Simulation summary

Calculations on rhombohedral Cu4Ni2Sb3Sn3 (R32) with r2SCAN meta-GGA yield a crystal density of 8.313 g/cm3, a mean nearest-neighbor separation of 2.560 Å, a lattice parameter along the a axis of 7.076 Å, a c-axis lattice parameter of 15.10 Å, an average bond length from Ni to its 8 closest atoms of 2.623 Å and an average bond length from Cu to its 8 closest atoms of 2.641 Å.
Calculations on monoclinic LaLuO8Ta2 (C2) with HSE06 hybrid DFT yield a calculated minimum vertical band gap of 5.866 eV.
Calculations on Hf2Ir2BiSb (P-4m2) with r2SCAN meta-GGA yield a lowest ω_opt(Γ) (< 0 if imaginary) of 93.13 cm-1.
With r2SCAN meta-GGA, we obtain for Sc2NiAl (P4/mmm) a DOS within ~0.2 eV of EF of 0.557 states/eV per atom, an avg. Fermi velocity vF of 3.565 10⁵ m/s, a direction-averaged Drude plasma frequency of 3.734 eV, a free-carrier plasma energy in the ab plane of 4.312 eV, a c-axis unscreened plasma energy of 2.153 eV and a bulk resistivity × MFP, directional mean of 16.05 10⁻¹⁶ Ω m².
Calculations on triclinic Ga4S5Se3 (P1) with DFT (PBEsol) yield an E_form of -0.45 eV per atom.
With HSE12s+SOC, we obtain for cubic AuPdScSn (F-43m) (with the lattice vectors of ScPdCuSn) a calculated energy band gap of 0.00 eV.
With DFT-LDA, we obtain for hexagonal CsTe4TlY2 (P-6m2) an elastic-constant Debye temperature TD of 186.2 K.
With PET-OMat-S (machine-learned potential), we obtain for trigonal BiGaO6S (P312) a c44 of 70.76 GPa, an isotropic Poisson ratio (VRH) of 0.303, an isotropic aggregate VP of 6.192 km s⁻¹, a polycrystalline transverse sound velocity of 3.290 km s⁻¹ and an elastic-constant Debye temperature TD of 483.0 K.
Calculations on tetragonal AgRuTiY (P4mm) with DFT (PBEsol) yield a DOS within ~0.2 eV of EF of 0.903 states/eV per atom, an avg. Fermi velocity vF of 3.018 10⁵ m/s, a modulus of rigidity (Hill average) of 42.67 GPa, an aggregate Young's modulus Y (VRH) of 114.5 GPa, a c11 of 198.2 GPa and a c12 of 75.08 GPa.
Calculations on 2H-SZn (uniaxially strained by -4.5% along [1-100]) with DFT (PBEsol) yield a calculated energy band gap of 2.01 eV. In experiments on unstrained SZn (2H, P63mc), the band gap is 3.91 eV (2 K, gap at Gamma).
With HSE06 hybrid DFT, we obtain for monoclinic AlGa3Se6 (Cm) a calculated energy band gap of 2.80 eV.
Calculations on Ag2Ga2S3Te (C2) (-1.5% biaxial strain in the (001) plane) with HSE06 hybrid DFT (remark: without LO-TO splitting) yield a highest Γ-point phonon frequency of 356 cm-1.
With r2SCAN+rVV10, we obtain for monoclinic BrIPb (P2_1/m) (-1% equibiaxial strain in (100)) a maximum first-shell bond length around lead of 3.222 Å and a strain perpendicular to the (100) plane of 1.079 %.
Calculations on tetragonal AuCl3Cs2K2 (P4/mmm) with HSE06 hybrid DFT yield an E_form of -1.58 eV per atom.
With DFT (PBEsol), we obtain for Ca2CdNi2 (Immm) a volume of 19.9 Å3/atom.
Calculations on cubic Ca3F3N (Pm-3m) with vdW-DF3-opt2 yield a volume of 15.6 Å3/atom.
Calculations on trigonal AlGa5N3P3 (P3m1) with DFT (PBEsol) yield a modulus of rigidity (Hill average) of 55.98 GPa, an aggregate Young's modulus Y (VRH) of 143.8 GPa, a c11 of 183.0 GPa, a c12 of 70.04 GPa, a c13 of 62.64 GPa and a c33 of 250.2 GPa.
Calculations on trigonal NbPtSe6Ti (P3m1) with r2SCAN meta-GGA (remark: doubtful: it includes the strain energy of another functional's geometry) yield an E_form of -0.89 eV per atom.
Calculations on α-AuF6O2 (pressure: 3 GPa) with CHGNet 0.3.0+D3(BJ) (machine-learned potential) yield a lowest ω_opt(Γ) (< 0 if imaginary) of 59.24 cm-1.
With DFT (PBEsol), we obtain for KBaSb (P63/mmc) a bulk elastic modulus of 25 GPa.
With r2SCAN+SOC, we obtain for monoclinic AgAuC6CuNa3 (Cm) a volume of 17.8 Å3/atom.
With HSE06 hybrid DFT, we obtain for cubic InLiRh2 (Fm-3m) a volume of 14.7 Å3/atom.
With RS-DDH, we obtain for monoclinic C3IN (P2_1/m) a calculated energy band gap of 5.40 eV.
Calculations on hexagonal C2GeTa4Zn (P-6m2) (with the lattice vectors of V4ZnGeC2) with TM yield a DOS within ~0.2 eV of EF of 0.423 states/eV per atom.
With SevenNet-l3i5 (machine-learned potential), we obtain for monoclinic CdORb2Se2Zn (Cm) a volume of 27.0 Å3/atom.
Calculations on monoclinic MgRb2Se4Th (P2/m) with HSE06 hybrid DFT yield a calculated energy band gap of 2.69 eV.
Calculations on rhombohedral AlGa2Sb5Y2 (R3m) with LC-ωPBE yield a calculated energy band gap of 5.14 eV.
With r2SCAN meta-GGA, we obtain for monoclinic Nb2O7Sc2 (C2/m) a crystal density of 4.269 g/cm3, a mean nearest-neighbor separation of 1.965 Å, a lattice parameter along the a axis of 6.206 Å, a unit cell dimension b of 9.017 Å, a c-axis lattice parameter of 5.497 Å and an interaxial angle β in the conventional cell of 101.3 deg.
With MACE-MPA-0 (machine-learned potential), we obtain for monoclinic AsGa3InSb3 (Cm) (remark: without LO-TO splitting) a highest Γ-point phonon frequency of 138 cm-1.
Calculations on Li2Mg2SbBi (P4mm) with DD-r2SCANH yield a calculated energy band gap of 1.23 eV.
Calculations on Ta4CoSi (I422) with LAK yield a DOS within ~0.2 eV of EF of 0.819 states/eV per atom.
With HSE06 hybrid DFT, we obtain for tetragonal InSc2Te2Y (P4mm) an E_form of -0.69 eV per atom.